Compound, Theory, Remark, Reaction energy (each species adsorbed separately) [eV]
the reaction Ta(CH3)2(NH2)Cl2* → Ta(CH3)2Cl2* + NH2* on N-terminated ε-TaN(10-11), rev-vdW-DF2, this method puts whole depositions too far uphill; a bond is so stretched that an adsorbate may be little more than its pieces, -0.69